Calculated properties

Ge1 Pt4 Si3 Ti4 in I-42m, neutral interstitial copper atom (Cuᵢ), 24-atom cell; DFT-r2SCAN; calculated max. energy gap near E_F: 1.018 eV; calculated occupied-unoccupied gap: 0.000 eV
CsZn4P2As in P4/mmm, neutral P vacancy, 32-atom cell; DFT-PBEsol (remark: doubtful: the moment doesn't fit the electron count, so bands are partly filled on this k-mesh); calculated max. energy gap near E_F: 0.318 eV; calculated occupied-unoccupied gap: 0.000 eV
S in P3₂, substitutional beryllium impurity (Be_S) (site 1 of 2), 1 in 27; HSE06+D3(BJ); calculated max. energy gap near E_F: 2.705 eV; calculated occupied-unoccupied gap: 2.705 eV [lab value: undoped S (Fddd): band gap = 2.6 eV (300 K)]
SnGeSi6 in Amm2, neutral Ge-on-Si antisite (next to 2 Ge and 2 Si), 64-atom cell; mBEEF; calculated max. energy gap near E_F: 0.493 eV; calculated occupied-unoccupied gap: 0.493 eV
delafossite CuInO2 in R-3m, Ga substituting for In, 1 in 7; r²SCAN0; calculated max. energy gap near E_F: 2.706 eV; calculated occupied-unoccupied gap: 2.706 eV
La3 O6 Y1 in R-3, calcium at the lanthanum position (Ca_La), 1 in 12; DFT-HSE06; calculated max. energy gap near E_F: 3.780 eV; calculated occupied-unoccupied gap: 1.491 eV; total spin magnetic moment of the cell: 1 μ_B; maximum local spin moment: 0.534 μ_B
F4 Ni1 in P-1; DFT-HSE06; calculated max. energy gap near E_F: 5.247 eV; calculated occupied-unoccupied gap: 5.247 eV; maximum local spin moment: 1.792 μ_B
La2 O9 W2 in P-1, tantalum at the tungsten position (Ta_W) (5-fold site), 1 in 4; DFT-HSE06; calculated max. energy gap near E_F: 2.442 eV; calculated occupied-unoccupied gap: 2.217 eV; total spin magnetic moment of the cell: 1 μ_B; maximum local spin moment: 0.539 μ_B